Simulation summary

optB88-vdW gives Zn3HgGe2Te8 in C2 (remark: doubtful: it includes the strain energy of another functional's geometry) a mixing energy relative to Hg2GeTe4 and Zn2GeTe4 in the I-4 structure of 1.564 meV atom⁻¹.